crystal; space group; case; functional; μ_e (best axis, full e–ph matrix elements) [cm2/V·s]; ab-plane electron mobility μ_e for tetragonal, trigonal or hexagonal symmetry [cm2/V·s]; c-axis electron mobility (tetragonal, trigonal or hexagonal) [cm2/V·s]; μ(m*_DOS/m_0)^(3/2) for electrons [cm2/V·s]; electron momentum scattering time [fs]; absolute value of the Seebeck coefficient S at n = 10¹⁸ cm⁻³ (n-type, same model) [uV/K]
CuAu-I GaAlAs₂; -; carriers: both; PBEsol, with HSE06's band energies; 1700; 1600; 1700; 260; 160; 290
BaO₃; P4̄2₁m; carriers: electrons; PBEsol, with HSE06's band energies; 13; 13; 6; 20; 5; 500